Calculated properties

DFT-PBEsol run on CdHg2S3 [Cm, #8], (100) biaxial strain, ε∥ = -3%, ε⊥ = 0 finished: energy relative to the unstrained structure = 21.27 meV/atom, avg. in-plane stress (+ = tension) = -4.586 GPa
DFT-PBE run on F4NaY [R-3m, #166], uniaxially strained by +0.5% along [0001] finished: energy relative to the unstrained structure = -0.030 meV/atom, σ (uniaxial, tension positive) = 0.275 GPa
MACE-MPA-0 (machine-learned potential) run on Co3MoNb3Ru5 [Pmm2, #25], uniaxially strained by -1% along [001] finished: energy relative to the unstrained structure = 0.636 meV/atom, σ (uniaxial, tension positive) = -1.397 GPa
MACE-MPA-0 (machine-learned potential) run on TiCrCSi [R3m], -3% uniaxial strain along [0001] finished: energy relative to the unstrained structure = 8.361 meV/atom, σ (uniaxial, tension positive) = -7.176 GPa
PET-OMAD-S (machine-learned potential) run on ordered CdS0.25Se0.5Te0.25 [P3m1, #156], (0001)-plane biaxial strain: +2% finished: energy relative to the unstrained structure = 5.750 meV/atom, avg. in-plane stress (+ = tension) = 1.542 GPa
PBE+D3(BJ) run on S6TaTe2W3 [P-6m2, #187], (0001)-plane biaxial strain: +1.5% finished: energy relative to the unstrained structure = 6.228 meV/atom, avg. in-plane stress (+ = tension) = 3.623 GPa
DFT (LDA) run on wurtzite MgTe [P6_3mc, #186], (0001)-plane biaxial strain: -1.5% finished: energy relative to the unstrained structure = 2.955 meV/atom, avg. in-plane stress (+ = tension) = -0.966 GPa
DFT-PBE run on Zn2HfSnO6 [R3], -1% biaxial strain in the (0001) plane finished: energy relative to the unstrained structure = 2.455 meV/atom, avg. in-plane stress (+ = tension) = -3.291 GPa
SevenNet-l3i5 (machine-learned potential) run on Al5Co2Cu2Ni [P4mm, #99], (001) biaxial strain, ε∥ = +1.5%, ε⊥ = 0 finished: energy relative to the unstrained structure = 5.692 meV/atom, avg. in-plane stress (+ = tension) = 4.667 GPa
PET-MAD-S 1.6 (machine-learned potential) run on Al2C4Hf3Nb3 [P-3m1, #164], uniaxially strained by -0.75% along [0001] finished: energy relative to the unstrained structure = 0.678 meV/atom, σ (uniaxial, tension positive) = -2.069 GPa
DFT-PBE run on CsCl-type ClRb, (110)-plane biaxial strain: +0.5% finished: energy relative to the unstrained structure = 0.152 meV/atom, avg. in-plane stress (+ = tension) = 0.150 GPa
MACE-MPA-0 (machine-learned potential) run on Al2NV3 [P4_132, #213], (001)-plane biaxial strain: +2% finished: energy relative to the unstrained structure = 11.47 meV/atom, avg. in-plane stress (+ = tension) = 7.320 GPa
GFN1-xTB (tight binding) run on rock-salt GaN [Fm-3m, #225], (001)-plane biaxial strain: -1.5% finished: energy relative to the unstrained structure = 3.814 meV/atom, avg. in-plane stress (+ = tension) = -3.886 GPa
DFT-r2SCAN run on ordered Ba3Si0.5Ge0.5O5 [I-42m, #121], (110)-plane biaxial strain: +0.5% finished: energy relative to the unstrained structure = 0.245 meV/atom, avg. in-plane stress (+ = tension) = 0.691 GPa
MACE-MPA-0 (machine-learned potential) run on ordered In0.5Ga0.5P0.5As0.5 [R3m, #160], uniaxially strained by +1.5% along [11-20] finished: energy relative to the unstrained structure = 1.315 meV/atom, σ (uniaxial, tension positive) = 1.109 GPa
PET-OMAD-S (machine-learned potential) run on AlGeO6Si [P2, #3], (001)-plane biaxial strain: +0.8% finished: energy relative to the unstrained structure = 0.555 meV/atom, avg. in-plane stress (+ = tension) = 0.702 GPa
PBE+D3(BJ) run on AlCl3 [C2/m, #12], (001)-plane biaxial strain: +2% finished: energy relative to the unstrained structure = 4.413 meV/atom, avg. in-plane stress (+ = tension) = 1.786 GPa
DFT-PBEsol run on O6PbSrZr2 [Pmm2, #25], uniaxially strained by +1% along [010] finished: energy relative to the unstrained structure = 0.824 meV/atom, σ (uniaxial, tension positive) = 2.030 GPa
DFT (LDA) run on ordered Mg0.5Zn0.5O [P3m1, #156], uniaxially strained by +2.4% along [0001] finished: energy relative to the unstrained structure = 2.477 meV/atom, σ (uniaxial, tension positive) = 3.146 GPa
MACE-MPA-0 (machine-learned potential) run on Cd2MgO6Zn3 [P3m1, #156], (0001)-plane biaxial strain: +2% finished: energy relative to the unstrained structure = 5.061 meV/atom, avg. in-plane stress (+ = tension) = 2.874 GPa
DFT (LDA) run on Al3NP2 [P3m1, #156], (0001)-plane biaxial strain: -3% finished: energy relative to the unstrained structure = 20.27 meV/atom, avg. in-plane stress (+ = tension) = -6.779 GPa
PET-MAD-S 1.6 (machine-learned potential) run on CoCuN4Sr4 [C2/m, #12], (001)-plane biaxial strain: +1% finished: energy relative to the unstrained structure = 1.498 meV/atom, avg. in-plane stress (+ = tension) = 1.304 GPa
rigid-ion Morse (force field) run on rutile O2Sn, uniaxially strained by -1.5% along [001] finished: energy relative to the unstrained structure = 3.039 meV/atom, σ (uniaxial, tension positive) = -5.441 GPa
DFT-PBEsol run on Ag2Al4PdZn [Amm2, #38], (010)-plane biaxial strain: -1.6% (remark: doubtful) finished: energy relative to the unstrained structure = 1.456 meV/atom
PET-OMat-S (machine-learned potential) run on ferrite (Fe), (001)-plane biaxial strain: +3% finished: energy relative to the unstrained structure = 13.88 meV/atom, avg. in-plane stress (+ = tension) = 6.312 GPa
SevenNet-l3i5+D3(BJ) (machine-learned potential) run on β-Ge3N4, uniaxially strained by +1.5% along [0001] finished: energy relative to the unstrained structure = 2.803 meV/atom, σ (uniaxial, tension positive) = 4.760 GPa
Stillinger-Weber (force field) run on 10H-SZn [P6_3mc, #186], uniaxially strained by +2.4% along [0001] finished: energy relative to the unstrained structure = 2.223 meV/atom, σ (uniaxial, tension positive) = 1.513 GPa
GFN1-xTB (tight binding) run on ordered Si0.5Ge0.5 [P2_1/m, #11], (001)-plane biaxial strain: -2.4% finished: energy relative to the unstrained structure = 12.74 meV/atom, avg. in-plane stress (+ = tension) = -3.573 GPa
DFT (LDA) run on Si4TaV [P2, #3], (100) biaxial strain, ε∥ = +2%, ε⊥ = 0 (remark: doubtful) finished: energy relative to the unstrained structure = 16.51 meV/atom
SevenNet-l3i5+D3(BJ) (machine-learned potential) run on BiGaO4 [P3_121, #152], (0001)-plane biaxial strain: +1.5% finished: energy relative to the unstrained structure = 0.604 meV/atom, avg. in-plane stress (+ = tension) = 0.413 GPa
CHGNet 0.3.0 (machine-learned potential) run on LaNi2Si [R-3m], +3.38% shear strain between [0001] and [11-20] finished: energy relative to the unstrained structure = 0.554 meV/atom, shear stress component = 0.345 GPa
DFT-PBEsol run on PbBe2Ge2 [P4/nmm], +1.5% uniaxial strain along [100] finished: energy relative to the unstrained structure = 0.979 meV/atom, σ (uniaxial, tension positive) = 0.803 GPa